Simulation summary

r2SCAN with spin-orbit coupling run on OsAgO3 (Pnma, orthorhombic) finished: canting angle = 2.52 degrees, weak ferromagnetic moment per magnetic atom = 0.083 Bohr magnetons
r2SCAN with spin-orbit coupling run on NaRuO3 (Pnma) finished: canting angle = 0.25 degrees, weak ferromagnetic moment per magnetic atom = 0.005 Bohr magnetons